{"compound": "cadmium selenide (CdSe)", "space_group": "F-43m", "system": "(111) nanotwin three interplanar spacings thick, two-interface total", "method": "LDA on r2SCAN geometries", "change in electron potential energy across the fault in the direction of the cation face [eV]": 0.040}
{"compound": "gallium phosphide (GaP)", "space_group": "F-43m", "system": "intrinsic SF on (111), compressed by 3% perpendicular to the plane, with the work term for that constant stress included", "method": "HSE06 on r2SCAN geometries", "change in electron potential energy across the fault in the direction of the cation face [eV]": -0.003}
{"compound": "InSb", "space_group": "F-43m", "system": "intrinsic stacking fault on (111), under 3% tensile strain along the plane's normal, counting the work against that constant stress", "method": "HSE06 on r2SCAN geometries", "remark": "the cell has little or no gap", "change in electron potential energy across the fault in the direction of the cation face [eV]": -0.002}
{"compound": "aluminum nitride (AlN)", "space_group": "P63mc", "system": "I1-type BSF on (0001), normal strain of +3% across the plane (positive = tensile), σ⊥ held at the resulting value and its work included", "method": "PBEsol on r2SCAN geometries", "change in electron potential energy across the fault in the direction of the cation face [eV]": -0.198}